Computed values

According to DFT (r2SCAN), Ti4SiC2S (P-6m2, #187) has a cell length a of 3.128 Å, a lattice constant c of 11.99 Å, a ρ of 4.507 g/cm^3, an average distance from each atom to its closest neighbor of 2.250 Å and a shortest interatomic distance of 2.135 Å.
At the DFT (r2SCAN) level, CaYSeS (R3m) shows a cell length a of 4.012 Å and a lattice constant c of 20.03 Å.
At the DFT (r2SCAN) level, HgCuAgGeSe4 (I-4, #82) shows a cell length a of 5.925 Å and a lattice constant c of 11.31 Å.
According to DFT (r2SCAN), Se-site Br (Br_{Se}) (site 2 of 4) in Ti3Te2Se2 (Pm, #6) (dopant: Br, 12.5%) has a cell length a of 10.18 Å, a length of lattice vector b of 3.685 Å, a lattice constant c of 10.25 Å, a mean dopant–neighbour distance over the 4 closest atoms of 2.744 Å and a lattice volume change on a per-atom basis of 0.581 %.
According to r²SCAN+D3(BJ), Pt-site Sb (Sb_{Pt}) (site 3 of 3) in Pt3TiSSe7 (Cm, #8) (1 in every 6 substituted) (remark: doubtful) has a cell length a of 23.19 Å.
At the DFT (PBEsol) level, Pt3Co (R-3m, #166) shows a cell length a of 2.717 Å, a lattice constant c of 26.50 Å, a ρ of 18.95 g/cm^3, an average distance from each atom to its closest neighbor of 2.616 Å and a shortest interatomic distance of 2.583 Å.
According to DFT (r2SCAN), Se-site P (P_{Se}) in tricobalt tetraselenide (Co3Se4) (I4_1/amd, #141) (1 in every 16 substituted) has a cell length a of 6.894 Å, a lattice constant c of 9.764 Å, a mean dopant–neighbour distance over the 4 closest atoms of 2.226 Å and a lattice volume change on a per-atom basis of -1.088 %.
At the r²SCAN+rVV10 level, P substituting for O (site 1 of 2) in RuC4O4 (Ibam) (1 in 16) shows a cell length a of 7.098 Å, a length of lattice vector b of 14.16 Å, a lattice constant c of 5.739 Å, an average nearest-neighbor distance at the doped site of 1.576 Å and a lattice volume change on a per-atom basis of 5.602 %.